Computed values

β-Si3N4(0001) surface with 6.0 NH2 and 6.0 NH groups per nm², W atom (in C10H24N3W; bonded to 3 N, and to N of the surface) of the adsorbed product of the step N-H* + W(NtBu)2(NMe2)2 → N-W(NtBu)2(NMe2)* + HNMe2, coverage 0.67 per nm²
functional: r2SCAN ΔSCF on r2SCAN+rVV10 geometries
remark: not checked against measurements; the product may have lower forms; less sure for a transition metal in a compound
core-level W 4f7/2 binding-energy shift (relative to W bonded to 4 N in gaseous W(NtBu)2(NMe2)2): -0.81 eV
initial-state part of the W 4f7/2 shift (relative to W bonded to 4 N in gaseous W(NtBu)2(NMe2)2): -0.03 eV
final-state (screening) part of the W 4f7/2 shift (relative to W bonded to 4 N in gaseous W(NtBu)2(NMe2)2): -0.78 eV

the gas-phase reaction BiBr3 + H2O → BiBr2(OH) + HBr
functional: transition-state theory on PBE0-D3(BJ)//ωB97M-V
remark: not checked against measurements; the saddle lies below the separated products; the barrier from the reactants' complex may be much higher
log10 of the reaction frequency per molecule (s⁻¹) in 100 Pa of co-reactant at 200 °C: -3.1
log10 of the reaction frequency per molecule (s⁻¹) in 100 Pa of co-reactant at 300 °C: -2.0
log10 of the reaction frequency per molecule (s⁻¹) in 100 Pa of co-reactant at 400 °C: -1.2

dissociation of adsorbed HCl into adsorbed Cl and H on Rh(111) with 7.9 preadsorbed CO per nm², 1.01 nm² cell
functional: r2SCAN+rVV10//rev-vdW-DF2
remark: the same calculation in rev-vdW-DF2 missed its lab check on clean surfaces' barriers; any barrier to entering the layer is left out; the slab's lower magnetic state isn't used
apparent activation barrier, referenced to the gas-phase reactant: -0.29 eV

CH2C(C)CH adsorbed on the (100) facet of RuAl with Al as the terminating layer
functional: RPBE//rev-vdW-DF2
remark: the same calculation in rev-vdW-DF2 missed its lab check
ΔEf [CH4(g)/H2(g) reference]: 7.01 eV